First-principles data

missing oxygen atom near the interface of o-Hf₀.₅Zr₀.₅O₂(100) on a-SiO₂, 0.7 Å beyond interface 1, inside orthorhombic Hf₀.₅Zr₀.₅O₂
functional: HSE06
remark: one site in one model; the defect moves or rebonds away from this site; this method missed its lab check
transition level above valence band of orthorhombic Hf0.5Zr0.5O2 (+2/0): 4.90 eV

4H-SiC (P6₃mc), titanium-phosphorus pair (Ti(Si)–P(C)), 4H, charge state 0, S = 1/2, C(k) and Si(k) sites, approx. Cs symmetry
functional: r2SCAN on HSE06 geometries
remark: not fully relaxed
net spin on all the C atoms: 0.15 electrons
net spin on all the P atoms: 0.03 electrons
net spin on all the Si atoms: 0.18 electrons
net spin on all the Ti atoms: 0.64 electrons

BAs (F-43m), under a constant hydrostatic tension of 2 GPa, in shear on (111) along [11-2], other stresses relaxed, stress and strain counted from the hydrostatic state
functional: r2SCAN
true shear stress (at 21% shear strain): 17.1 GPa
true shear stress (at 24.5% shear strain): 18.2 GPa
true shear stress (at 28% shear strain): 19.2 GPa
true shear stress (at 31.5% shear strain): 19.8 GPa
true shear stress (at 35% shear strain): 20.4 GPa
true shear stress (at 38.5% shear strain): 20.6 GPa

NbN (P-6m2), interstitial Ag
functional: r2SCAN
remark: not checked against measurements; a lower, disordered structure isn't counted
solution energy (against bulk Ag): 13.53 eV

the reaction HfNI3* → HfNI2* + I* on Hf/N-terminated HfN(100)
functional: harmonic transition-state theory on rev-vdW-DF2
remark: this method missed its lab check on barriers; the saddle has no imaginary mode on a rigid slab
log10 of the forward rate constant in s⁻¹ (200 °C): 9.0
log10 of the forward rate constant in s⁻¹ (300 °C): 9.6
log10 of the forward rate constant in s⁻¹ (400 °C): 10.0
log10 of the backward rate constant in s⁻¹ (300 °C, per site at unit coverages): 11.1

alpha-quartz GeO₂ (P3₁21), arsenic on the oxygen site (As(O))
functional: DD-RSH-CAM
remark: not converged with the cell's size; an unsure finite-size correction; the carriers may be the host's own; a charge may not be stable; the host's gap may be too wide; this method missed its lab check
transition level above valence band (+7/+5): 1.00 eV
transition level below conduction band (+7/+5): 7.38 eV

amorphous Al₂O₃ surface at a coverage of 7.2 OH per nm², C atom (bonded to 3 H and N; one of 4 alike) of intact adsorbed W(NtBu)2(NMe2)2, at a coverage of 0.45/nm²
functional: r2SCAN on r2SCAN+rVV10 geometries
remark: one small patch, and a learned potential made the glass; the surface is metastable, as it has a lower form; at best metastable, as a reacted form is lower
Bader charge of C (ground state): 0.30 e
Bader charge of C (with the core hole, counting its charge): -0.78 e
adsorbate's gain of Bader electrons with the core hole (which overstates the charge transfer): 0.10
range of the initial-state C 1s shifts over the like atoms (highest less lowest): 0.39 eV

bare Cu(100) slab, Cl atom (in Cl5Si2; bonded to Si; Cl-Si 2.08 Å) of reacted Si2Cl6 (split into Cl5Si2 (on Cu) and Cl (on Cu)), at a coverage of 0.99/nm²
functional: PBEsol ΔSCF on r2SCAN+rVV10 geometries
remark: not checked against measurements; other products may be lower
core-level Cl 2p3/2 binding-energy shift (relative to Cl bonded to Si in gaseous Si2Cl6, after adding the adsorbate-free surface's work function): -2.03 eV

(100) slab in vacuum with 8 cation layers cleaved from bulk rock-salt AlN (space group Fm-3m), 2 adsorbed H₂O per face in a 2×2 cell (32 Å²)
functional: LDA on r2SCAN+rVV10 geometries
remark: the same calculation in r2SCAN+rVV10 missed its lab check; it may have no barrier to the lower form; only metastable
surface energy (mean of both faces, relative to the crystal and free H2O at 0 K): -0.61 J/m²
energy change from the bare film (per H2O taken up, negative if favorable): -2.355 eV

zinc blende AlAs, nickel on the aluminum site (Ni(Al)), most stable configuration of each charge state
functional: r2SCAN
remark: not checked against measurements
lowest principal value of the elastic dipole (positive if it expands the crystal) (charge -1, Fermi level at the valence band top): -3.2 eV
middle principal value of the elastic dipole (positive if it expands the crystal) (charge -1, Fermi level at the valence band top): -3.2 eV
highest principal value of the elastic dipole (positive if it expands the crystal) (charge -1, Fermi level at the valence band top): 1.0 eV

reaction ZrCp2Cl2(g) + Si3H8(g) → ZrSi2(s) + 2 CpH(g) + SiCl2(g) + 3 H2(g)
functional: rev-vdW-DF2
remark: this method missed its lab check, putting depositions too far uphill
electronic reaction energy: 2.66 eV
reaction free energy with each gas at 1 bar (200 °C): 0.17 eV
reaction free energy with each gas at 1 bar (300 °C): -0.32 eV
reaction free energy with each gas at 1 bar (400 °C): -0.80 eV

adsorbed Ti monomer on compressively strained Ru(0001) (1.5%, biaxial)
functional: PBEsol
remark: not checked against measurements
hopping diffusion barrier in the easiest direction: 0.378 eV